[DFT (r2SCAN)] Ba2PdCuAl4 (Amm2): volume = 24.2 Å³ per atom
[r²SCAN+rVV10] Ca2IrSb2 (C2/m): volume = 24.8 Å³ per atom
[DFT (r2SCAN)] Eu2V2O7 (C2/m): volume = 15.6 Å³ per atom
[DFT (r2SCAN)] La2AgGa7 (P-4m2): volume = 20.4 Å³ per atom
[r²SCAN+U] Tl2PbNpF8 (I-4m2): volume = 18.0 Å³ per atom
[r²SCAN+rVV10] C8H15Cl3N2O4 (P21): volume = 9.6 Å³ per atom
[DFT (r2SCAN)] LiTcF5 (C2/c): volume = 13.6 Å³ per atom
[DFT (r2SCAN)] chromium tetraphosphide (C2/c): volume = 15.7 Å³ per atom
[DFT (r2SCAN)] SrAu2Zn2In (P-3m1): volume = 21.6 Å³ per atom
[DFT (r2SCAN)] Ba3LaSb2O9 (P-3m1): volume = 16.0 Å³ per atom
[r²SCAN+U] NiSc2NpO8 (C2/m): volume = 12.0 Å³ per atom
[r²SCAN+U] YMnAlO5 (Pbam): volume = 10.5 Å³ per atom